Calculated properties

1. Fe<sub>3</sub>Co intermetallic in Cmmm: r²SCAN mean on-site interatomic force constant (IFC) for Fe 192 N/m, mean on-site interatomic force constant (IFC) for Co 194 N/m
2. K3Au3As2 in R-3m: r2SCAN+rVV10 mean on-site interatomic force constant (IFC) for K 28 N/m, mean on-site interatomic force constant (IFC) for Au 92 N/m, mean on-site interatomic force constant (IFC) for As 123 N/m
3. ZnGeAsP in R3m: r²SCAN mean on-site interatomic force constant (IFC) for Zn 120 N/m, mean on-site interatomic force constant (IFC) for Ge 182 N/m, mean on-site interatomic force constant (IFC) for As 149 N/m, mean on-site interatomic force constant (IFC) for P 193 N/m
4. barium cobalt rhenium oxide Ba<sub>4</sub>CoRe<sub>2</sub>O<sub>12</sub> in R-3m: r2SCAN+U mean on-site interatomic force constant (IFC) for Ba 103 N/m, mean on-site interatomic force constant (IFC) for Co 132 N/m, mean on-site interatomic force constant (IFC) for Re 744 N/m, mean on-site interatomic force constant (IFC) for O 201 N/m
5. strontium thiocyanate (Sr(SCN)<sub>2</sub>) in C2/c: r²SCAN mean on-site interatomic force constant (IFC) for Sr 79 N/m, mean on-site interatomic force constant (IFC) for C 755 N/m, mean on-site interatomic force constant (IFC) for N 582 N/m, mean on-site interatomic force constant (IFC) for S 228 N/m
6. Tm(SeO<sub>3</sub>)F in P2<sub>1</sub>/c: r²SCAN mean on-site interatomic force constant (IFC) for Tm 236 N/m, mean on-site interatomic force constant (IFC) for Se 549 N/m, mean on-site interatomic force constant (IFC) for O 230 N/m, mean on-site interatomic force constant (IFC) for F 124 N/m
7. rubidium copper chloride Rb<sub>3</sub>Cu<sub>2</sub>Cl<sub>7</sub> in Ccce: r2SCAN+rVV10 mean on-site interatomic force constant (IFC) for Rb 29 N/m, mean on-site interatomic force constant (IFC) for Cu 114 N/m, mean on-site interatomic force constant (IFC) for Cl 60 N/m
8. barium zirconium fluoride BaZr<sub>2</sub>F<sub>10</sub> in C2/c: r²SCAN mean on-site interatomic force constant (IFC) for Ba 85 N/m, mean on-site interatomic force constant (IFC) for Zr 482 N/m, mean on-site interatomic force constant (IFC) for F 124 N/m
9. melilite-type Gd<sub>2</sub>Be<sub>2</sub>GeO<sub>7</sub>: r²SCAN mean on-site interatomic force constant (IFC) for Gd 214 N/m, mean on-site interatomic force constant (IFC) for Be 270 N/m, mean on-site interatomic force constant (IFC) for Ge 628 N/m, mean on-site interatomic force constant (IFC) for O 256 N/m
10. silver nickel indium fluoride Ag<sub>2</sub>NiInF<sub>8</sub> in P2/m: r2SCAN+U mean on-site interatomic force constant (IFC) for Ag 123 N/m, mean on-site interatomic force constant (IFC) for Ni 222 N/m, mean on-site interatomic force constant (IFC) for In 305 N/m, mean on-site interatomic force constant (IFC) for F 94 N/m
11. ceria (ceric oxide): r²SCAN mean on-site interatomic force constant (IFC) for Ce 252 N/m, mean on-site interatomic force constant (IFC) for O 139 N/m
12. calcium iridium fluoride CaIrF<sub>6</sub> in R-3: r²SCAN mean on-site interatomic force constant (IFC) for Ca 132 N/m, mean on-site interatomic force constant (IFC) for Ir 822 N/m, mean on-site interatomic force constant (IFC) for F 126 N/m
13. C<sub>12</sub>H<sub>12</sub>Ag<sub>2</sub>N<sub>8</sub>Zn in P-42<sub>1</sub>c: r2SCAN+rVV10 mean on-site interatomic force constant (IFC) for Ag 154 N/m, mean on-site interatomic force constant (IFC) for Zn 204 N/m, mean on-site interatomic force constant (IFC) for C 822 N/m, mean on-site interatomic force constant (IFC) for N 641 N/m, mean on-site interatomic force constant (IFC) for H 231 N/m
14. HgAl2Te4 in I-4: r2SCAN+rVV10 mean on-site interatomic force constant (IFC) for Hg 64 N/m, mean on-site interatomic force constant (IFC) for Al 134 N/m, mean on-site interatomic force constant (IFC) for Te 109 N/m
15. strontium zinc fluoride SrZnF<sub>4</sub> in I4<sub>1</sub>/a: r²SCAN mean on-site interatomic force constant (IFC) for Sr 141 N/m, mean on-site interatomic force constant (IFC) for Zn 199 N/m, mean on-site interatomic force constant (IFC) for F 99 N/m
16. Ba<sub>3</sub>Al<sub>5</sub> intermetallic in P6<sub>3</sub>/mmc: r²SCAN mean on-site interatomic force constant (IFC) for Ba 52 N/m, mean on-site interatomic force constant (IFC) for Al 69 N/m
17. CaYRh<sub>2</sub>Zn intermetallic in Imm2: r²SCAN mean on-site interatomic force constant (IFC) for Ca 83 N/m, mean on-site interatomic force constant (IFC) for Y 80 N/m, mean on-site interatomic force constant (IFC) for Rh 86 N/m, mean on-site interatomic force constant (IFC) for Zn 99 N/m
18. Rb4CdBr6 in R-3c: r2SCAN+rVV10 mean on-site interatomic force constant (IFC) for Rb 29 N/m, mean on-site interatomic force constant (IFC) for Cd 69 N/m, mean on-site interatomic force constant (IFC) for Br 40 N/m
19. copper chromium hafnium sulfide CuCrHfS<sub>4</sub> in Cm: r²SCAN mean on-site interatomic force constant (IFC) for Cu 72 N/m, mean on-site interatomic force constant (IFC) for Cr 161 N/m, mean on-site interatomic force constant (IFC) for Hf 173 N/m, mean on-site interatomic force constant (IFC) for S 145 N/m
20. NaVO<sub>2</sub>F<sub>2</sub> in P2<sub>1</sub>: r²SCAN mean on-site interatomic force constant (IFC) for Na 55 N/m, mean on-site interatomic force constant (IFC) for V 658 N/m, mean on-site interatomic force constant (IFC) for O 276 N/m, mean on-site interatomic force constant (IFC) for F 128 N/m
21. Ca3FeN3 in P63/m: r²SCAN mean on-site interatomic force constant (IFC) for Ca 108 N/m, mean on-site interatomic force constant (IFC) for Fe 438 N/m, mean on-site interatomic force constant (IFC) for N 157 N/m
22. AgHfO(PO4) in C2/c: r²SCAN mean on-site interatomic force constant (IFC) for Ag 71 N/m, mean on-site interatomic force constant (IFC) for Hf 352 N/m, mean on-site interatomic force constant (IFC) for P 965 N/m, mean on-site interatomic force constant (IFC) for O 308 N/m
23. potassium zinc phosphide K<sub>4</sub>ZnP<sub>2</sub> in R-3m: r2SCAN+rVV10 mean on-site interatomic force constant (IFC) for K 27 N/m, mean on-site interatomic force constant (IFC) for Zn 138 N/m, mean on-site interatomic force constant (IFC) for P 95 N/m
24. cesium iron fluoride CsFeF<sub>3</sub> in C2/c: r2SCAN+U mean on-site interatomic force constant (IFC) for Cs 53 N/m, mean on-site interatomic force constant (IFC) for Fe 170 N/m, mean on-site interatomic force constant (IFC) for F 75 N/m